DFT results

Task: estimate the HSE06-D3(BJ)//r²SCAN+rVV10 result for the reaction Si2H5* + H* → SiH2* + SiH4(g) (elimination from an adsorbed fragment; the group's SiH3 leaves with the other site's H) at two neighbouring rebonded atoms at a step's foot (Si-Si2H5 and Si-H) on otherwise H-covered Si(001)-(2×1) with SB steps (rebonded) (4.73 nm² cell) (remark: not checked against measurements).
Answer: activation barrier 2.58 eV and ΔE‡_rev (adsorbed products) 1.53 eV

Task: estimate the HSE06-D3(BJ)//r²SCAN+rVV10 result for the reaction O-H* + Ru(PhEt)(Et-chd) → O-Ru(Et-chd)(PhEt·H)* (Ru(PhEt)(Et-chd) = (1-ethyl-1,4-cyclohexadiene)(ethylbenzene)ruthenium) on amorphous SiO2 with 4.1 OH/nm² (1.45 nm² cell) (remark: r2SCAN+rVV10 missed its lab check on barriers; a lower path may exist; an approximate top, which may be no true saddle; one patch of a glass that a learned potential made; the adsorbed and transition states count from slightly different forms of the surface; the slab has a lower form).
Answer: activation barrier relative to the adsorbed state 1.36 eV

Q: What does HSE06-D3(BJ)//r²SCAN+rVV10 give for the reaction H* + H* → H2(g) (recombinative desorption) at the two atoms of one dimer (Ge-H and Ge-H) on hydrogen-covered silicon (001) 2×1 surface (2.36 nm² cell) (remark: r2SCAN+rVV10 missed its lab check on barriers)?
A: The activation barrier is 2.30 eV and the ΔE‡_rev (adsorbed products) is 0.86 eV.

Q: What does HSE06-D3(BJ)//r²SCAN+rVV10 give for the reaction Ru(dmbd)(CO)3 → Ru(dmbd)(CO)2* + CO (Ru(dmbd)(CO)3 = tricarbonyl(2,3-dimethylbutadiene)ruthenium) on NH2/NH3-terminated AlN(0001), with NH2 on 3/4 and NH3 on 1/4 of the topmost Al atoms (1.00 nm² cell) (remark: r2SCAN+rVV10 missed its lab check on barriers; a lower path may exist; the polar slab has an unscreened field; the saddle may be that of another motion)?
A: The activation barrier relative to the adsorbed state is 1.87 eV and the apparent activation energy relative to the separated reactants is 1.19 eV.

Task: estimate the RPBE//r²SCAN+rVV10 result for the etch step (*N)2ZrF2 + H2O(g) → (*N)ZrF2(OH) + *NH (H2O breaking the Zr-N back bond; once the site has reacted with 1 HF; Zr in place of the reacting Si atom; the site also has a dative bond to *NH; the site also has a dative bond to *NH2) on β-Si3N4(0001) (NH2: 6.0 nm⁻², NH: 6.0 nm⁻²) (1.50 nm² cell) (remark: r2SCAN+rVV10 missed its lab check on barriers).
Answer: Ea (from the adsorbed state) 1.81 eV, ETS (relative to separated reactants) 1.59 eV and backward barrier 2.07 eV